Simulation summary

1. oxygen interstitial near the interface between orthorhombic Hf0.5Zr0.5O2(100) and amorphous Al2O3, d = 4.1 Å from interface 1 into a-Al2O3, bonding: 3 Al (q = 0), 3 Al (q = -2): HISS (remark: one site in one model; shallow levels aren't counted; the defect moves or rebonds away from this site) stable charge state with the Fermi level at the VBM of orthorhombic Hf0.5Zr0.5O2 0.00 e, q_stable at E_F = E_CBM of orthorhombic Hf0.5Zr0.5O2 -2 e